CdTiRuIr [Imm2]; HSE; cell volume per atom 15.3 Å3/atom
LiMgLaPd₂ [I4̄m2]; r²SCAN; min. optical phonon freq. at Γ (imag. as negative) 81.64 cm⁻¹
In₃Ga₅Sb₈ [P3m1]; r²SCAN; a-axis lattice constant 4.434 angstrom; c 29.35 angstrom; ρ 5.540 g cm⁻³; mean nearest-neighbor separation 2.700 angstrom
HfOs₄Pt [F4̄3m]; r²SCAN; mean density of states in a window of roughly ±0.2 eV centred on EF 1.460 states/eV per atom
TiSi₃C₄ [R3m]; HSE; computed bandgap energy 1.81 eV
CsLiPdO2 [C2/m]; HSE; computed minimum direct band gap 2.431 eV; directionally averaged hole effective mass (harmonic mean) 2.299 m0
HfTa5N6 [P-6m2]; PET-MAD-S 1.6 (machine-learned potential); heat of formation -1.38 eV/atom
TaWN [P31m]; GGA-PBEsol; electrical resistivity at 300 K 56.3 μΩ·cm